Simulation summary

Ti<sub>4</sub>WN<sub>5</sub> (I4/m) / r²SCAN / mass per unit volume 7.72 g/cm^3 / energy above the lowest-energy combination of other phases 87 meV atom⁻¹ / cohesive energy (E<sub>coh</sub>) 6.62 eV atom⁻¹ / total DOS at the Fermi energy 0.41 per eV per atom
HgV2O6 (C2/m) / r²SCAN+U / mass per unit volume 5.84 g/cm^3 / energy above the lowest-energy combination of other phases -13 meV atom⁻¹
YMnFeO<sub>5</sub> (Pbam) / r²SCAN+U / mass per unit volume 5.25 g/cm^3 / energy above the lowest-energy combination of other phases -16 meV atom⁻¹
Pt<sub>2</sub>SeS (P-4m2) / r²SCAN / mass per unit volume 10.34 g/cm^3 / energy above the lowest-energy combination of other phases 23 meV atom⁻¹ / cohesive energy (E<sub>coh</sub>) 4.66 eV atom⁻¹
ScZrSe<sub>2</sub> (P-6m2) / GGA-PBEsol / mass per unit volume 6.22 g/cm^3 / energy above the lowest-energy combination of other phases 51 meV atom⁻¹ / total DOS at the Fermi energy 0.50 per eV per atom
LiRu9Pd2 (P-6m2) / r²SCAN / mass per unit volume 11.45 g/cm^3 / energy above the lowest-energy combination of other phases 57 meV atom⁻¹ / cohesive energy (E<sub>coh</sub>) 5.57 eV atom⁻¹ / total DOS at the Fermi energy 0.82 per eV per atom
LiLaMg2 (F-43m) / r²SCAN / mass per unit volume 3.13 g/cm^3 / cohesive energy (E<sub>coh</sub>) 2.33 eV atom⁻¹ / total DOS at the Fermi energy 0.325 per eV per atom
Zr3Ta2CuSn3 (P63/mcm) / r²SCAN / mass per unit volume 9.87 g/cm^3 / energy above the lowest-energy combination of other phases 26 meV atom⁻¹ / cohesive energy (E<sub>coh</sub>) 5.55 eV atom⁻¹ / total DOS at the Fermi energy 0.61 per eV per atom